Simulation summary

PBEsol run on Y2ScGaN (#123) finished: lowest optical-branch frequency at the BZ center (negative for an imaginary mode) = 106.6 1/cm, ρph(300 K) in the ab plane = 30.63 μΩ cm, phonon-limited electrical resistivity ρc at room temperature = 30.45 μΩ cm, electron-phonon coupling constant λ = 0.251, electronic mean free path at room temperature = 7.448 nm
PBEsol run on PbZn3O4 (P-4m2) finished: lowest optical-branch frequency at the BZ center (negative for an imaginary mode) = 31.71 1/cm